We ran DFT-HSE06 on the (010) surface plane of W-Pt compound WPt5 in Cmmm (5.9 Å slab) and found that its work function φ is 5.03 eV.
When V6MoGe in Pm-3 is calculated with DFT-r2SCAN, the density of electronic states g(E) within roughly 0.4 eV on either side of the Fermi level is 0.878 states/eV per atom.